Task: estimate the r2SCAN-D4//ωB97X-D3(BJ) result for the product complex of the gas-phase ligand exchange Pt(MeCp)(CH3)3 + Al(C2H5)3 → Pt(C2H5)(MeCp)(CH3)2 + Al(C2H5)2(CH3) (spin multiplicity 1) (remark: not checked against measurements).
Answer: ΔH_298 with respect to the isolated reactants -32.4 kJ/mol

Q: What does PBE0-D3(BJ)//ωB97X-D3(BJ) give for the Rh(Me-amd)(CO)₂·HBr reactant complex preceding gas-phase oxidative addition to give RhH(Me-amd)Br(CO)₂ (singlet; Me-amd: N,N'-dimethylacetamidinate) (remark: not checked against measurements)?
A: The ΔH_298 with respect to the isolated reactants is -39.5 kJ/mol.